Calculated properties

[HSE06 hybrid DFT] C [Fd-3m], S on C's site next to Si on C's site, charge -1, spin 1/2, about Cs symmetry, nucleus: C with 3 C at 1.50 Å and 1 S at 1.97 Å, with the most spin: smallest-magnitude principal value of the ¹³C hyperfine tensor = 166 MHz, intermediate-magnitude principal value of the ¹³C hyperfine tensor = 167 MHz, ¹³C hyperfine tensor eigenvalue with the largest absolute value = 287 MHz, core-polarization correction to the ¹³C Fermi-contact hyperfine coupling = -46.8 MHz
[HSE06 hybrid DFT] 4H-SiC, complex of a substitutional titanium impurity at the silicon site and a substitutional scandium impurity at the silicon site, 4H polytype, charge 0, spin 1/2, on the quasi-cubic site of Si and the quasi-cubic site of Si, about C1 symmetry, nucleus: C with 4 Si at 1.87 to 1.90 Å, 2.8 Å from the atom with the most spin, the higher in isotropic coupling's size of 2 such: smallest-magnitude principal value of the ¹³C hyperfine tensor = 7.73 MHz, intermediate-magnitude principal value of the ¹³C hyperfine tensor = 7.87 MHz, ¹³C hyperfine tensor eigenvalue with the largest absolute value = 31.7 MHz, core-polarization correction to the ¹³C Fermi-contact hyperfine coupling = -8.59 MHz